[PBEsol] Co5NiGa6 [Cmmm, #65]: volume = 11.6 Å³ per atom
[PBEsol] (010)-oriented Ti5V3C2N2 surface [Cm, #8], 6.8 Å film: net magnetic moment = 0.14 μB per atom
[r²SCAN] Ca8BiSb5 [I-4, #82], tin incorporated on the antimony sublattice (SnSb) (site 1 of 2), 1 in 10: substitution energy = 1.39 eV
[SevenNet-0 (machine-learned potential)] Hf2TiCrN4 [I-4m2, #119]: formation energy = -1.43 eV per atom
[PBEsol] InAlB2P4 [Pmm2], neutral P vacancy (site 1 of 3), 32-atom cell (remark: doubtful: the moment doesn't fit the electron count, so bands are partly filled on this k-mesh): net spin moment of the cell = 0.751 μB, largest spin moment on one atom = 0.093 μB
[EV93] ScSeCl [Pmmn, #59], atomically thin sheet, 2 layers: ionization potential = 5.85 eV
[HSE06] Zn8S2TeSe5 [Pm, #6]: onset of strong absorption (10 per μm) = 3.709 eV, reflectance at 589 nm = 21.15 %, refractive index at 589 nm = 2.703, extinction coefficient at 589 nm = 0.009, refractive index at 193 nm = 3.434, extinction coefficient at 193 nm = 2.175
[BEEF-vdW] In4NPAs2 [Pmm2, #25], aluminum incorporated on the indium sublattice (AlIn) (next to 1 N), 1 in 16: theoretical gap between filled and empty levels = 0.000 eV